Computed values

* LaGaTeO₆ in P312, temperature: 300: DFT (r2SCAN) lattice thermal conductivity along [001] at 300 K obtained by solving the BTE with r2SCAN force constants 6.48 W m⁻¹ K⁻¹
* BaCu₂O₄ in Fmmm, temperature: 300: DFT (r2SCAN) lattice thermal conductivity along [001] at 300 K obtained by solving the BTE with r2SCAN force constants 6.19 W m⁻¹ K⁻¹
* IrSiSe₃ in P3̄1m, temperature: 300: r2SCAN+rVV10 lattice thermal conductivity along [001] at 300 K obtained by solving the BTE with r2SCAN force constants 1.54 W m⁻¹ K⁻¹
* Cs₂NiSe₁₆ in P4̄b2, temperature: 300: r2SCAN+rVV10 lattice thermal conductivity along [001] at 300 K obtained by solving the BTE with r2SCAN force constants 0.21 W m⁻¹ K⁻¹
* Dy₂O₃ in R3̄c, temperature: 300: DFT (r2SCAN) lattice thermal conductivity along [001] at 300 K obtained by solving the BTE with r2SCAN force constants 11.68 W m⁻¹ K⁻¹
* AgGaTe2 in I-42d, temperature: 300: r2SCAN+rVV10 lattice thermal conductivity along [001] at 300 K obtained by solving the BTE with r2SCAN force constants 1.52 W m⁻¹ K⁻¹; vs lab value: thermal conductivity 1 W/(m K) (chalcopyrite, 300 K)
* Y₅Mg₄In₁₇Sn₄N₃₀ in P3, temperature: 300, grain: 50: DFT (r2SCAN) lattice thermal conductivity along [001] at 300 K obtained by solving the BTE with r2SCAN force constants 15.94 W m⁻¹ K⁻¹, bulk-normalised phonon thermal conductivity κph/κph,bulk at grain size d = 50 nm and T = 300 K (r2SCAN) 28 %
* MgCd2Sb2 in I41/acd, temperature: 300: r2SCAN+rVV10 lattice thermal conductivity along [001] at 300 K obtained by solving the BTE with r2SCAN force constants 0.50 W m⁻¹ K⁻¹